tetragonal SrTiO₃ (space group I4/mcm, tetragonal), Al_Ti center, charge 0, spin 1/2, about C1 symmetry, nucleus: Sr with 12 O at 2.65 to 2.86 Å, 2.79 Å from the atom with the most spin, mean of 2 alike by HSE (remark: this charge is never the stable one; some of the distortion may be the host's own) => nuclear quadrupole coupling constant of ⁸⁷Sr 9.57 MHz, asymmetry parameter of the electric-field-gradient (EFG) tensor 0.63, atomic spin population (Voronoi partitioning) -0.002 electrons, site-projected net spin of s character (PAW sphere) -0.002 electrons, d-projected spin magnetization within the atom's PAW sphere -0.002 electrons